r2SCAN+rVV10 with HSE06 band edges run on perovskite CaSnO3(010) on CuAlS2(101) finished: ΔE_v (CaSnO3 relative to CuAlS2) = -2.55 eV, ΔE_c (CaSnO3 relative to CuAlS2) = -1.48 eV
r2SCAN with hybrid band edges run on a-La0.5Ti0.5O1.07N0.46/4H-SiC interface (remark: a learned potential made the glass) finished: ΔE_v (4H-SiC relative to La0.5Ti0.5O1.07N0.46) = 1.08 eV